First-principles data

With DFT-r2SCAN, we obtain for Y3Ni2CuAl3 [P-62m] a lattice parameter a of 6.931 angstrom, a c of 3.960 angstrom, a calculated density of 5.329 g/cm³, an avg. NN distance rNN of 2.701 angstrom and a minimum atomic pair distance r_min of 2.571 angstrom.
With DFT-r2SCAN, we obtain for Y4CBiSb [Cmcm] a N(E) within ~0.4 eV of EF of 0.684 states/eV per atom and an E_mix (ref. Y4CSb2 and Y4CBi2, both I4/mmm) of 2.077 meV atom⁻¹.
With DFT-r2SCAN, we obtain for Fe2Si3Ge5As3P5 [P1] a calculated density of 4.950 g/cm³, an avg. NN distance rNN of 2.319 angstrom, a lattice parameter a of 6.234 angstrom, a unit-cell edge length b of 6.436 angstrom, a c of 8.772 angstrom and a mean Si–neighbor distance (4 nearest neighbors) of 2.350 angstrom.
Calculations on Pd2Au2Al(101) [I4/mmm] (8.6 Å thick) with mBEEF yield a calculated band gap Eg of 0.0 eV.
Calculations on Ti4Sb4Te3Se [C2] with DFT-PBEsol yield a N(E) within ~0.4 eV of EF of 0.304 states/eV per atom and an E_mix (ref. TiSbTe and TiSbSe, both Immm) of 11.49 meV atom⁻¹.
Calculations on Mg4In2AsPN8 [Pm] with DFT-r2SCAN yield a Hill-averaged shear modulus GH of 79.65 GPa, a Young's modulus (Voigt–Reuss–Hill average) of 203.5 GPa, an E_mix (ref. Mg2InPN4 and Mg2InAsN4, both Pmn21) of 4.419 meV atom⁻¹, a VRH Poisson's ratio of 0.277, a longitudinal wave velocity of the polycrystalline aggregate of 7.503 km s⁻¹ and an isotropic aggregate VS of 4.165 km s⁻¹.
With DFT (LDA), we obtain for Cs4ZnCd3As4 [I-42m] (remark: doubtful: it includes the strain energy of another functional's geometry) a formation energy from the elements of -0.4 eV per atom.
With DFT-HSE06, we obtain for W substituting for V in MgVO3 [Cmcm] (1 in 8) a substitutional energy of 4.0 eV.
Calculations on niobium on the cobalt site (NbCo) in PdCoO2 delafossite (25% Nb doping) with DFT-HSE06 yield a spin polarization P close to the Fermi level of -12.49 %, a net μ_spin per cell of 2.006 Bohr magnetons and a largest single-site spin moment (m_max) of 0.421 Bohr magnetons.
With DFT-HSE06, we obtain for titanium on the zirconium site (TiZr) in ZrCuGe [Pnma] (1 out of 8) a substitutional energy of 0.8 eV.
Calculations on lanthanum on the strontium site (LaSr) in Sr2TiTaO6 [Fm-3m] (1 out of 8) with PBEsol+DMFT yield a long-time d-shell moment in the paramagnet (maximum over sites) of 0.255 Bohr magnetons and a max. instantaneous d moment of 1.335 Bohr magnetons.
With PET-OMat-S (machine-learned potential), we obtain for Ag3Cu [R-3m] a min. optical phonon freq. at Γ (imag. as negative) of 50.33 1/cm.
Calculations on rhodium on the silicon site (RhSi) in CsCl-type RuSi (1 out of 16) with optB88-vdW yield a N(E) within ~0.4 eV of EF of 0.265 states/eV per atom.
With r²SCAN+D3(BJ)-ATM, we obtain for Heusler Zr2TiAl(110) (7.2 Å thick) a net magnetization of 0.8 μ_B/atom.
Calculations on Pb substituting for Bi in LaBiO2Te [I4mm] (1 in 5) with DFT-PBEsol (remark: doubtful: the moment doesn't fit the electron count, so bands are partly filled on this k-mesh) yield a net μ_spin per cell of 0.739 Bohr magnetons and a largest single-site spin moment (m_max) of 0.123 Bohr magnetons.
Calculations on RuIr2Co [P4/mmm] with optPBE-vdW (remark: doubtful) yield a net magnetization of 0.3 μ_B/atom.
Calculations on Pt substituting for Cr (12-fold site) in LaCrOSe2 [C2/m] (1 in 6) with DFT-HSE06 yield a net μ_spin per cell of 14.8 Bohr magnetons and a largest single-site spin moment (m_max) of 3.143 Bohr magnetons.
With DFT-PBEsol, we obtain for oxygen on the nitrogen site (ON) (next to 1 Ga and 3 In) in In2GaN3 [C2221] (1 out of 12) a calculated ε(lowest unoccupied) − ε(highest occupied) of 0.000 eV.
Calculations on neutral nickel on the gallium site (NiGa) (11-fold site) in MgNi6Ga8 [R-3] (30-atom supercell, elemental reference states) with DFT (LDA) (remark: doubtful: it includes the strain energy of another functional's geometry) yield an energy of formation of 1.2 eV.
Calculations on the (10-10) surface of Zr6CuAs2 [P-62m] (12.8 Å film) with DFT-HSE06 yield a N(E) within ~0.2 eV of EF of 0.659 states/eV per atom.
With DFT-HSE06, we obtain for Pt2PdB(100) [Cmcm] (6.7 Å thick) a calculated band gap Eg of 0.0 eV.
Calculations on BaVF6 [R-3m] with DFT-r2SCAN yield a largest single-site spin moment (m_max) of 0.840 Bohr magnetons.
Calculations on Bi substituting for Pd (4-fold site) in Co3Pd2CuSe8 [R3m] (1 in 4) with DFT-PBEsol yield a substitutional energy of 1.6 eV.
With DFT-PBEsol, we obtain for Ba2SnAl [Cm] a volume per atom of 42 Å³ per atom.
With r²SCAN+D3(BJ)-ATM, we obtain for gittinsite (CaZrSi2O7) a calculated maximum gap around the Fermi energy of 5.395 eV and a calculated ε(lowest unoccupied) − ε(highest occupied) of 5.395 eV.
Calculations on rhodium on the molybdenum site (RhMo) in A15 Mo3Ge [Pm-3n] (1 out of 24) with DFT-PBEsol yield a substitutional energy of 0.7 eV.
With DFT-r2SCAN, we obtain for NiAuSn4(101) [P4/mmm] (11.2 Å thick) a specific surface energy of 0.5 J/m2.
Calculations on indium on the iron site (InFe) in Ba3CaFe2O9 [P-3m1] (1 out of 4) with SCAN+rVV10 (remark: doubtful: the moment doesn't fit the electron count, so bands are partly filled on this k-mesh) yield a net μ_spin per cell of 2.124 Bohr magnetons and a largest single-site spin moment (m_max) of 2.396 Bohr magnetons.
Calculations on Sc2Te [C2/m] with DFT-PBEsol yield a N(E) within ~0.4 eV of EF of 1.029 states/eV per atom, a Hill-averaged shear modulus GH of 26.96 GPa, a Young's modulus (Voigt–Reuss–Hill average) of 68.08 GPa, a VRH Poisson's ratio of 0.263, a longitudinal wave velocity of the polycrystalline aggregate of 4.205 km s⁻¹ and an isotropic aggregate VS of 2.385 km s⁻¹.
Calculations on cadmium on the gallium site (CdGa) (4-fold site) in Ga2Al4N3P3 [Cm] (1 out of 4) with DFT-r2SCAN yield a lattice parameter a of 18.57 angstrom, a unit-cell edge length b of 3.442 angstrom, a c of 5.770 angstrom, an average bond length at the dopant site (2 nearest neighbors) of 2.244 angstrom and a volumetric strain based on volume per atom of 2.049 %.
With DFT (LDA), we obtain for bismuth on the zirconium site (BiZr) (4-fold site) in Zr3TiO8 [Fmm2] (1 out of 6) a net μ_spin per cell of 0.928 Bohr magnetons and a largest single-site spin moment (m_max) of 0.155 Bohr magnetons.
Calculations on the (10-10) surface of Ti2TaRu6Al3 [P-3m1] (7.4 Å film) with DFT-HSE06 yield a calculated band gap Eg of 0.0 eV.